Simulation summary

## α-GaN, interstitial nitrogen paired with iron substituting for gallium, charge 0, spin 2, about Cs symmetry, nucleus: Ga with 4 N at 1.94 to 1.96 Å, 3.16 Å from the atom with the most spin, mean of 2 alike
r2SCAN on HSE06 geometries results
remark: the isotropic part lacks core polarization; in a test radical the isotropic part was over 25% off the all-electron value
isotropic hyperfine parameter a(⁶⁹Ga): 10.2 MHz
dipolar hyperfine coupling T(⁶⁹Ga) (A∥ = A<sub>iso</sub> + 2T): 1.02 MHz

## monoclinic Ga<sub>2</sub>O<sub>3</sub>, oxygen monovacancy paired with calcium substituting for gallium, charge +2, spin 1/2, on the Ga site with 4 O at a mean 1.84 Å and the O site with 3 Ga at a mean 1.91 Å, about C1 symmetry, nucleus: Ga with 4 O at 1.82 to 1.85 Å, 3.33 Å from the atom with the most spin
HSE06 results
remark: the isotropic part lacks core polarization
isotropic hyperfine parameter a(⁶⁹Ga): -14.0 MHz
dipolar hyperfine coupling T(⁶⁹Ga) (A∥ = A<sub>iso</sub> + 2T): 0.47 MHz